Computed values

Sn4Ni3 in C2/m, no. 12 (Ni3Sn4 structure type (b < c < a, β = 105°), uniaxial-stress tensile loading along [100]) was studied in r2SCAN (remark: not checked against measurements), where its engineering tensile strain at peak stress equals 13.1 %.
Within transition-state theory on rev-vdW-DF2 on r2SCAN+rVV10 geometries, one N atom on free-standing monolayer 1H-MoS2 with O in place of one S of the upper face (remark: not checked against measurements; the atom probably desorbs more easily than it passes; rough, by a factor of ten or more; no tunnelling) is found to have a lg k (s⁻¹) for through-sheet crossing from the site reached on landing from above, 25 °C of -11.8 and a lg k (s⁻¹) for through-sheet crossing from the site reached on landing from above, 400 °C of 1.6.
CH3CH2I* → CH3CHI* + H* on Mo(110) already carrying 10.7 × 10¹⁴ CO/cm² (surface cell area 1.12 nm²) was studied in harmonic transition-state theory on rev-vdW-DF2 (remark: this method missed its lab check on clean surfaces' barriers), where its log10(k_1/s⁻¹), forward step, T = 200 °C equals -2.5, its log10(k_1/s⁻¹), forward step, T = 300 °C equals 0.1, its log10(k_1/s⁻¹), forward step, T = 400 °C equals 1.9 and its log10 of the reactive sticking probability at 300 °C, assuming no blocking by the layer equals -13.6.
Within r2SCAN, a normal Al–O bond near the Al2O3/InP interface on the In-terminated (001) face (1.3 Å into the amorphous Al2O3 from interface 1, the upper cation-terminated (001) face of InP against Al2O3, total charge 0, reaction: among the atoms of Al-O + HF, a step that breaks In-O, O-Al, Al-F, Al-O and O-H and forms In-F, In-O, O-H and Al-F) (remark: one path at one site in one model; a more direct path may be much lower; an end point may not be fully relaxed; more than one step, with one saddle converged; the path dips below its start; the products have a lower arrangement; only H's modes are counted, with one too many at the saddle; not checked against measurements) is found to have a ZPE correction to E_a,fwd with ordinary hydrogen (protium) of -0.004 eV, a zero-point energy of the transition state minus that of the reactant state, with deuterium of -0.003 eV, a change in reverse barrier height due to zero-point energy, H case of -0.006 eV, a change in reverse barrier height due to zero-point energy, D case of -0.004 eV, a zero-point energy contribution to ΔE of reaction, with hydrogen of 0.002 eV and a ZPE correction to the reaction energy (D) of 0.001 eV.
(Si, Ce):ZrO2, antipolar orthorhombic Pbca, Si/(all cations) = 3.12%, Ce/(all cations) = 3.12% (fully relaxed, single Zr30SiCeO64 SQS) was studied in LDA (remark: not checked against measurements), where its shortest edge length of the pseudo-cubic unit cell equals 4.990 Å, its intermediate pseudocubic lattice constant equals 5.041 Å and its longest pseudocubic lattice parameter equals 5.202 Å.
A complex of a substitutional Ga impurity at the Al site and a N vacancy in wurtzite aluminium nitride in P63mc, no. 186 (spin magnetic moments of 0 and 1 μB in charge states +3 and +2, respectively) was studied in DD-r2SCAN + one-dimensional multiphonon theory with HSE06 coupling (remark: other routes probably dominate; the repulsion is overstated; such values missed their lab check badly, and real capture can be far faster), where its direct MPE hole capture cross section at 300 K (initial charge +2) equals 1.2e-21 cm².
Within HSE06, one Cl atom replacing one O atom in amorphous In-Ga-Zn oxide (In:Ga:Zn atomic ratio 2:1:1) (3-fold O site, pre-defect bonds to In of 2.02/2.06/2.12 Å) (remark: a learned potential made the glass; not checked against measurements; one site in one model) is found to have a Fermi level, counted upwards from the conduction band minimum, at which the ion takes two electrons and parts into a neutral O vacancy and a distant ion (charge +1) of 0.33 eV.
Within G0W0@ωB97X-D3(BJ)//ωB97X-D3(BJ), gaseous SiMe2(OH) (name: hydroxodimethylsilicon) (remark: not checked against measurements) is found to have a BE of occupied level 13 (levels counted from the highest, degeneracies grouped) of 22.3 eV, a BE of occupied level 14 (levels counted from the highest, degeneracies grouped) of 22.9 eV and a BE of occupied level 15 (levels counted from the highest, degeneracies grouped) of 31.1 eV.
Ag dissolved interstitially in a-SiCN:H with 21% H (E_F halfway between the valence and conduction band edges) was studied in r2SCAN (remark: not checked against measurements; the glass is a bond-switching model; no lower charge was tried; the guest binds to a flaw of the glass in some cells), where its energetically favored charge state equals -1 e.
Within r2SCAN on HSE06 geometries, a complex of a substitutional Ti impurity at the Hf site and interstitial O in HfO2 (hafnium dioxide) in Pca21, no. 29 (charge +1, spin 1/2, about C1 symmetry, nucleus: O with 1 O at 1.31 Å, 1 Ti at 2.16 Å and 1 Hf at 2.22 Å, part of the defect and with the most spin) (remark: this charge is never the stable one; the electron may be partly the host's own; in a test radical the isotropic part was over 25% off the all-electron value) is found to have a ¹⁷O Fermi contact term of -62.2 MHz and an A_dip(¹⁷O) (A∥ = A_iso + 2A_dip) of -82.7 MHz.
Within r2SCAN with HSE06 band edges, a substitutional Se impurity at the P site in cubic aluminium phosphide (remark: a further charge may be stable; this method missed its lab check) is found to have a maximum stable charge state of 1 e and a lowest stable charge state of 0.00 e.
A freestanding [100]-oriented nanowire, 0.45 nm in diameter, of Ta2Si (ditantalum silicide) in I4/mcm, no. 140 (wire stoichiometry Ta4Si2, 6 atoms in the 1D unit cell) was studied in r2SCAN (remark: this method missed its lab check on elements' work functions), where its Φ equals 3.80 eV.